MACE-MPA-0 (machine-learned potential) predicts that hexagonal tungsten trisulphide in P6/mmm, no. 191 (remark: doubtful: it includes the strain energy of another functional's geometry) has a formation energy of -0.04 eV/atom.

LDA predicts that TaCrC2 in R-3m has a formation energy of -0.24 eV/atom.